Pd2In2O7 (Fd-3m), electrons by r²SCAN with spin–orbit coupling (remark: The electrons are so heavy that they may hop rather than move in bands, which the calculation assumes) → Seebeck coefficient α for a doping density of 1e+18/cm³ at 300 K -796 uV/K, Seebeck coefficient α for a doping density of 1e+19/cm³ at 300 K -598 uV/K, Seebeck coefficient α for a doping density of 1e+20/cm³ at 300 K -401 uV/K, Seebeck coefficient α for a doping density of 1e+21/cm³ at 300 K -211 uV/K
Ag₂InGaTe₄ (silver indium gallium telluride) (I4̄, #82), n-type carriers by HSE06 with spin–orbit coupling → Seebeck coefficient α for a doping density of 1e+18/cm³ at 300 K -194 uV/K, Seebeck coefficient α for a doping density of 1e+19/cm³ at 300 K -63 uV/K
Ag₂CuPTe₄ (I4̄, #82), n-type carriers by HSE06 with spin–orbit coupling → Seebeck coefficient α for a doping density of 1e+18/cm³ at 300 K -434 uV/K, Seebeck coefficient α for a doping density of 1e+19/cm³ at 300 K -240 uV/K, Seebeck coefficient α for a doping density of 1e+20/cm³ at 300 K -87 uV/K, Seebeck coefficient α for a doping density of 1e+21/cm³ at 300 K -35 uV/K
BiP5 (P21/m), electrons by r²SCAN with spin–orbit coupling (remark: The undoped crystal's own electrons and holes change the coefficient by 10 μV/K or more up to 10²⁰ per cm³ at 300 K, up to 10²⁰ at 600 K and up to 10²¹ at 900 K, and the second set's often at heavier doping and lower temperature too. Those values hang on the overlap, and on giving electrons and holes the same relaxation time. r2SCAN can close a real gap. HSE06 gives these bands no gap) → Seebeck coefficient α for a doping density of 1e+18/cm³ at 300 K -11 uV/K, Seebeck coefficient α for a doping density of 1e+19/cm³ at 300 K -12 uV/K, Seebeck coefficient α for a doping density of 1e+20/cm³ at 300 K -22 uV/K, Seebeck coefficient α for a doping density of 1e+21/cm³ at 300 K -30 uV/K
GeSi₃O₈ (P3₂21, #154), hole-type charge carriers by HSE06 with spin–orbit coupling (remark: The holes are so heavy that they may hop rather than move in bands, which the calculation assumes) → Seebeck coefficient α for a doping density of 1e+18/cm³ at 300 K 776 uV/K, Seebeck coefficient α for a doping density of 1e+19/cm³ at 300 K 577 uV/K, Seebeck coefficient α for a doping density of 1e+20/cm³ at 300 K 380 uV/K, Seebeck coefficient α for a doping density of 1e+21/cm³ at 300 K 194 uV/K
Ca₄BiAsO (I4mm, #107), n-type carriers by HSE06 with spin–orbit coupling → Seebeck coefficient α for a doping density of 1e+18/cm³ at 300 K -355 uV/K, Seebeck coefficient α for a doping density of 1e+19/cm³ at 300 K -171 uV/K, Seebeck coefficient α for a doping density of 1e+20/cm³ at 300 K -57 uV/K
yavapaiite-type BaGe(PO₄)₂ (C2/m, #12), hole-type charge carriers by HSE06 with spin–orbit coupling → Seebeck coefficient α for a doping density of 1e+18/cm³ at 300 K 684 uV/K, Seebeck coefficient α for a doping density of 1e+19/cm³ at 300 K 486 uV/K, Seebeck coefficient α for a doping density of 1e+20/cm³ at 300 K 291 uV/K, Seebeck coefficient α for a doping density of 1e+21/cm³ at 300 K 108 uV/K
Ba₆Y₂W₃O₁₈ (barium yttrium tungsten oxide) (R3̄m, #166), n-type carriers by HSE06 with spin–orbit coupling → Seebeck coefficient α for a doping density of 1e+18/cm³ at 300 K -711 uV/K, Seebeck coefficient α for a doping density of 1e+19/cm³ at 300 K -513 uV/K, Seebeck coefficient α for a doping density of 1e+20/cm³ at 300 K -314 uV/K, Seebeck coefficient α for a doping density of 1e+21/cm³ at 300 K -114 uV/K
orthorhombic strontium stannate (Pnma, #62), hole-type charge carriers by HSE06 with spin–orbit coupling → Seebeck coefficient α for a doping density of 1e+18/cm³ at 300 K 674 uV/K, Seebeck coefficient α for a doping density of 1e+19/cm³ at 300 K 476 uV/K, Seebeck coefficient α for a doping density of 1e+20/cm³ at 300 K 283 uV/K, Seebeck coefficient α for a doping density of 1e+21/cm³ at 300 K 120 uV/K
α-quartz-type beryllium fluoride, n-type carriers by r²SCAN with spin–orbit coupling → Seebeck coefficient α for a doping density of 1e+18/cm³ at 300 K -438 uV/K, Seebeck coefficient α for a doping density of 1e+19/cm³ at 300 K -245 uV/K, Seebeck coefficient α for a doping density of 1e+20/cm³ at 300 K -87 uV/K
LaTaS₄ (lanthanum tantalum sulfide) (I4₁/amd, #141), hole-type charge carriers by r²SCAN with spin–orbit coupling → Seebeck coefficient α for a doping density of 1e+18/cm³ at 300 K 613 uV/K, Seebeck coefficient α for a doping density of 1e+19/cm³ at 300 K 416 uV/K, Seebeck coefficient α for a doping density of 1e+20/cm³ at 300 K 225 uV/K, Seebeck coefficient α for a doping density of 1e+21/cm³ at 300 K 74 uV/K
Ca7H12Cl2 (P-6), electrons by HSE06 with spin–orbit coupling → Seebeck coefficient α for a doping density of 1e+18/cm³ at 300 K -659 uV/K, Seebeck coefficient α for a doping density of 1e+19/cm³ at 300 K -461 uV/K, Seebeck coefficient α for a doping density of 1e+20/cm³ at 300 K -266 uV/K, Seebeck coefficient α for a doping density of 1e+21/cm³ at 300 K -99 uV/K
strontium zinc oxide (SrZnO₂) (Pnma, #62), n-type carriers by HSE06 with spin–orbit coupling → Seebeck coefficient α for a doping density of 1e+18/cm³ at 300 K -356 uV/K, Seebeck coefficient α for a doping density of 1e+19/cm³ at 300 K -170 uV/K, Seebeck coefficient α for a doping density of 1e+20/cm³ at 300 K -49 uV/K
Na₃MgHP₂O₈ (P1̄, #2), n-type carriers by r²SCAN with spin–orbit coupling → Seebeck coefficient α for a doping density of 1e+18/cm³ at 300 K -402 uV/K, Seebeck coefficient α for a doping density of 1e+19/cm³ at 300 K -211 uV/K, Seebeck coefficient α for a doping density of 1e+20/cm³ at 300 K -67 uV/K
I-copper tungsten selenide, hole-type charge carriers by HSE06 with spin–orbit coupling → Seebeck coefficient α for a doping density of 1e+18/cm³ at 300 K 537 uV/K, Seebeck coefficient α for a doping density of 1e+19/cm³ at 300 K 342 uV/K, Seebeck coefficient α for a doping density of 1e+20/cm³ at 300 K 171 uV/K, Seebeck coefficient α for a doping density of 1e+21/cm³ at 300 K 64 uV/K
full-Heusler Ru₂TiSi, n-type carriers by r²SCAN with spin–orbit coupling (remark: The undoped crystal's own electrons and holes change the coefficient by 10 μV/K or more up to 10¹⁹ per cm³ at 300 K, up to 10²⁰ at 600 K and up to 10²⁰ at 900 K, and the second set's often at heavier doping and lower temperature too. Those values, of which some even have their sign reversed, hang on the gap, and on giving electrons and holes the same relaxation time. HSE06 gives these bands a gap of 0.71 eV) → Seebeck coefficient α for a doping density of 1e+18/cm³ at 300 K -5 uV/K, Seebeck coefficient α for a doping density of 1e+19/cm³ at 300 K -222 uV/K, Seebeck coefficient α for a doping density of 1e+20/cm³ at 300 K -117 uV/K, Seebeck coefficient α for a doping density of 1e+21/cm³ at 300 K -28 uV/K
iridium(III) sulfide (Ir₂S₃) (Pbcn, #60), hole-type charge carriers by HSE06 with spin–orbit coupling → Seebeck coefficient α for a doping density of 1e+18/cm³ at 300 K 466 uV/K, Seebeck coefficient α for a doping density of 1e+19/cm³ at 300 K 272 uV/K, Seebeck coefficient α for a doping density of 1e+20/cm³ at 300 K 111 uV/K, Seebeck coefficient α for a doping density of 1e+21/cm³ at 300 K 56 uV/K
MgP2 (P43212), electrons by r²SCAN with spin–orbit coupling → Seebeck coefficient α for a doping density of 1e+18/cm³ at 300 K -524 uV/K, Seebeck coefficient α for a doping density of 1e+19/cm³ at 300 K -326 uV/K, Seebeck coefficient α for a doping density of 1e+20/cm³ at 300 K -136 uV/K, Seebeck coefficient α for a doping density of 1e+21/cm³ at 300 K -37 uV/K
AgGa₃As₂Se₂ (P4̄m2, #115), n-type carriers by r²SCAN with spin–orbit coupling (remark: The undoped crystal's own electrons and holes change the coefficient by 10 μV/K or more up to 10¹⁸ per cm³ at 900 K, and the second set's often at heavier doping and lower temperature too. Those values hang on the gap, and on giving electrons and holes the same relaxation time. r2SCAN usually makes a gap too narrow. HSE06 gives these bands a gap of 0.87 eV) → Seebeck coefficient α for a doping density of 1e+18/cm³ at 300 K -160 uV/K, Seebeck coefficient α for a doping density of 1e+19/cm³ at 300 K -52 uV/K
silicon oxide phosphate (Si₅O(PO₄)₆) (R3̄, #148), hole-type charge carriers by r²SCAN with spin–orbit coupling (remark: The holes are so heavy that they may hop rather than move in bands, which the calculation assumes) → Seebeck coefficient α for a doping density of 1e+18/cm³ at 300 K 741 uV/K, Seebeck coefficient α for a doping density of 1e+19/cm³ at 300 K 542 uV/K, Seebeck coefficient α for a doping density of 1e+20/cm³ at 300 K 344 uV/K, Seebeck coefficient α for a doping density of 1e+21/cm³ at 300 K 148 uV/K
liberite (lithium beryllium silicate), n-type carriers by r²SCAN with spin–orbit coupling → Seebeck coefficient α for a doping density of 1e+18/cm³ at 300 K -420 uV/K, Seebeck coefficient α for a doping density of 1e+19/cm³ at 300 K -228 uV/K, Seebeck coefficient α for a doping density of 1e+20/cm³ at 300 K -77 uV/K
Y₄TiO₄Se₄ (C2/m, #12), n-type carriers by HSE06 with spin–orbit coupling → Seebeck coefficient α for a doping density of 1e+18/cm³ at 300 K -562 uV/K, Seebeck coefficient α for a doping density of 1e+19/cm³ at 300 K -365 uV/K, Seebeck coefficient α for a doping density of 1e+20/cm³ at 300 K -179 uV/K, Seebeck coefficient α for a doping density of 1e+21/cm³ at 300 K -11 uV/K
KErO₂ (potassium erbium oxide) (R3̄m, #166), hole-type charge carriers by r²SCAN with spin–orbit coupling → Seebeck coefficient α for a doping density of 1e+18/cm³ at 300 K 632 uV/K, Seebeck coefficient α for a doping density of 1e+19/cm³ at 300 K 437 uV/K, Seebeck coefficient α for a doping density of 1e+20/cm³ at 300 K 262 uV/K, Seebeck coefficient α for a doping density of 1e+21/cm³ at 300 K 156 uV/K
In₂AlF₉ (indium aluminum fluoride) (P321, #150), hole-type charge carriers by r²SCAN with spin–orbit coupling → Seebeck coefficient α for a doping density of 1e+18/cm³ at 300 K 807 uV/K, Seebeck coefficient α for a doping density of 1e+19/cm³ at 300 K 609 uV/K, Seebeck coefficient α for a doping density of 1e+20/cm³ at 300 K 410 uV/K, Seebeck coefficient α for a doping density of 1e+21/cm³ at 300 K 212 uV/K